crystal, symmetry, system, method, result
KGeBrF2, "P21/m, No. 11", -, HSE06 hybrid DFT, calculated bandgap 4.5 eV
KTh2Se6 (potassium thorium selenide), "Immm, No. 71", -, "PBEsol, fully quasi-harmonic", average linear CTE at 300 K from full quasi-harmonic PBEsol calculations 19.1 ×10⁻⁶ K⁻¹
MgBeTe2 (magnesium beryllium telluride), "I-42d, No. 122", -, HSE06 hybrid DFT, calculated bandgap 2.9 eV
BaZnSbP, P4/nmm, -, r2SCAN+rVV10, D_calc 5.69 g/cc; decomposition energy (negative if stable) 40 meV per atom; atomisation energy per atom 3.39 eV per atom; electronic DOS g(EF) 0.12 per eV per atom
AgGaSe2 (silver gallium selenide), "P-4m2, No. 115", -, "r2SCAN+rVV10 with independent particles and r2SCAN+rVV10's gap, where absorption reaches 1 per μm", photon energy at α = 1 × 10⁴ cm⁻¹ 0.50 eV
K3TlF4 (potassium thallium fluoride), "I4/mmm, No. 139", -, r2SCAN with spin-orbit coupling, r2SCAN spin splitting at the valence band maximum 0.000 meV; r2SCAN Rashba coefficient αR at the valence band maximum 0.00 eV Å; CB-edge spin splitting Δc from r2SCAN 0.000 meV; Rashba parameter at the conduction band minimum (r2SCAN) 0.00 eV Å; r2SCAN VBM valley splitting 0.000 meV
LaGeAsO6, "P312, No. 149", "temperature: 300, grain: 20", "Boltzmann equation in PET-MAD, on a structure that the potential relaxed and DFT didn't", "mean lattice thermal conductivity κL at 300 K (BTE, machine learning potential) 9.31 W m-1 K-1; phonon thermal conductivity in the direction of highest conductivity at 300 K from Boltzmann transport calculations with an ML potential 10.16 W m-1 K-1; LTC in the most thermally resistive direction at 300 K from the phonon Boltzmann equation with MLIP force constants 7.61 W m-1 K-1; κL,max/κL,min at 300 K (MLIP, BTE) 1.33; MLIP-BTE average κ_lat at 300 K with no isotope scattering 9.36 W m-1 K-1; mode-averaged relative phonon linewidth ⟨Γ/ω⟩ (MLFF + BTE, 300 K) 1.3 %"
TiGe2OF6, "C2, No. 5", -, rev-vdW-DF2, ΔEf -2.6 eV per atom
Mg9NiCu8Sn9, P31m, -, r2SCAN meta-GGA, net spin moment 0.0 Bohr magnetons per atom
NaCu3TiSe4 (sodium copper titanium selenide), "P-43m, No. 215", temperature: 300, "Boltzmann equation in PET-MAD, on a structure that the potential relaxed and DFT didn't", "coherence (tunnelling) conductivity normalised to total κL at 300 K (BTE, MLIP force constants) 9 %; Γ_4ph/Γ_total of heat-carrying modes (300 K, BTE, ML potential) 15 %; Λ50 at 300 K (phonon BTE, MLIP) 14.5 nm; MLIP lattice thermal conductivity in the a direction at 300 K from the phonon BTE 1.74 W m-1 K-1; lattice thermal conductivity along the b axis at 300 K from the Boltzmann transport equation with a machine-learning potential 1.74 W m-1 K-1; κph ∥ c (300 K, BTE, ML potential) 1.74 W m-1 K-1"
LiPtH2, R-3m, -, r2SCAN meta-GGA, "phonon-limited resistivity at 300 K along the most conductive direction (r2SCAN) 2.99 uOhm cm; r2SCAN electrical resistivity anisotropy ratio (max/min) 182.90; phonon-limited resistivity at 77 K from the Ziman formula (r2SCAN) 0.80 uOhm cm; temperature coefficient of resistivity (TCR) due to electron-phonon scattering at 300 K, calculated with r2SCAN 0.36 % per K; Drude momentum relaxation time at T = 300 K calculated with r²SCAN 34.7 fs; plasma energy ħω_p (r2SCAN) 5.61 eV"
Na2C2O4, "Fddd, No. 70", -, HSE06 hybrid DFT, calculated bandgap 5.2 eV
Pd2Be11 intermetallic, "R3m, No. 160", -, r2SCAN meta-GGA, average volume per atom 9 Å³ per atom
NaLiTe (sodium lithium telluride), "P-6m2, No. 187", -, HSE06 hybrid DFT, calculated smallest valence-to-conduction band separation at the same k-point 2.88 eV
NiHfSe2 (nickel hafnium selenide), "P3m1, No. 156", -, r2SCAN meta-GGA, D_calc 8.50 g/cc; decomposition energy (negative if stable) 147 meV per atom; atomisation energy per atom 5.04 eV per atom
GaSbO4, "P21212, No. 18", -, r2SCAN meta-GGA, average volume per atom 11 Å³ per atom